We ran MACE-MPA-0 (machine-learned potential) on cubic Y3AlO (Pm-3m) and found that its atomic volume is 21.6 Å^3/atom.
We ran rVV10 on rhombohedral SnGe2Sb2Te6 (R3m) and found that its atomic volume is 32.5 Å^3/atom.
We ran optB86b-vdW on TaNb2N3 (P4/mmm) and found that its atomic volume is 12.8 Å^3/atom.
We ran PBEsol on orthorhombic Cd2HgZnTe4 (Amm2) and found that its atomic volume is 32.6 Å^3/atom.
When hexagonal Fe3GaSi2 (P6/mmm) is calculated with r²SCAN, the atomic volume is 13.5 Å^3/atom.
When tetragonal MgPtGa3 (I4mm) is calculated with r²SCAN, the atomic volume is 17.7 Å^3/atom.
When BaSbO3 (R-3) is calculated with HSE06, the atomic volume is 15.2 Å^3/atom.
When tetragonal Mg3TiIr4 (P4/mmm) is calculated with LAK, the atomic volume is 14.9 Å^3/atom.